{"formula": "ordered Ge0.125Si0.875", "sg": "No. 115", "case": "under uniaxial strain of -3% in the [001] direction", "xc": "r2SCAN", "calculated lowest direct bandgap [eV]": 0.476}
{"formula": "C1 Ta1 Zr3", "sg": "No. 221", "xc": "HSE06", "lowest Γ-point phonon frequency excluding acoustic modes (imaginary reported as negative) [cm⁻¹]": 106.9}
{"formula": "Cd5 S1 Se3 Te1", "sg": "No. 1", "xc": "PET-OMAD-S (machine-learned potential)", "transverse acoustic velocity vT in polycrystalline form [km s⁻¹]": 1.617, "θD from the mean sound velocity [K]": 177.6}
{"formula": "Ti4Ni4In2BiSb", "sg": "I-4", "xc": "PET-OMat-S+D3(BJ) (machine-learned potential)", "remark": "without LO-TO splitting", "maximum zone-center phonon frequency (no LO-TO splitting) [cm⁻¹]": 271}
{"formula": "Au1 Pt1 W1", "sg": "No. 107", "xc": "HSE06", "density of states within about 0.2 eV of the Fermi energy [states/eV per atom]": 0.412, "average Fermi velocity [10⁵ m/s]": 6.665}
{"formula": "bismuth oxytelluride", "sg": "No. 139", "case": "under uniaxial strain of +3% in the [001] direction", "xc": "HSE03", "density of states within about 0.2 eV of the Fermi energy [states/eV per atom]": 0.047, "strain energy Es [meV atom⁻¹]": 4.851, "uniaxial stress (tension positive) [GPa]": 2.557}
{"formula": "Mg2 Pd3 Sb1", "sg": "No. 164", "xc": "PET-MAD-S 1.6 (machine-learned potential)", "mean atomic volume [Å^3/atom]": 16.6}
{"formula": "Ge2 Hf1 Ta2 Zr1", "sg": "No. 107", "case": "+1% uniaxial deformation along [110], cell otherwise fixed", "xc": "r2SCAN", "lowest Γ-point phonon frequency excluding acoustic modes (imaginary reported as negative) [cm⁻¹]": 98.38}